Simulation summary

TiSi [Pnma], randomly placed interstitial C atoms, 6.2 per 100 lattice sites by r2SCAN on PBEsol geometries (remark: the interstitials may not be on their most stable site) → approximate relative contribution of titanium to the PDOS at EF 93 %, approximate relative contribution of silicon to the PDOS at EF 5 %, approximate relative contribution of carbon to the PDOS at EF 2 %
TiSi2 (titanium disilicide) [Fddd, No. 70], hafnium atoms randomly occupying titanium lattice sites, concentration 74% on the titanium sublattice, 24.8 per 100 sites overall by r2SCAN on PBEsol geometries → approximate relative contribution of titanium to the PDOS at EF 28 %, approximate relative contribution of silicon to the PDOS at EF 25 %, approximate relative contribution of hafnium to the PDOS at EF 47 %
Al [Fm-3m], randomly placed Ag atoms on Al sites, 5.8 per 100 lattice sites by r2SCAN on PBEsol geometries → approximate relative contribution of aluminum to the PDOS at EF 86 %, approximate relative contribution of silver to the PDOS at EF 14 %
ZrSi2 (zirconium disilicide) [Cmcm, No. 63], anti-site disordering, long-range atomic order 0.76, ordered limit 1, random limit 0 by r2SCAN on PBEsol geometries (remark: the lattice partly rebuilt itself on relaxing) → approximate relative contribution of zirconium to the PDOS at EF 70 %, approximate relative contribution of silicon to the PDOS at EF 30 %
W (wolfram) [Im-3m, No. 229], random substitution of tungsten by vanadium, concentration of 25.0 per 100 host sites by r2SCAN on PBEsol geometries → approximate relative contribution of tungsten to the PDOS at EF 66 %, approximate relative contribution of vanadium to the PDOS at EF 34 %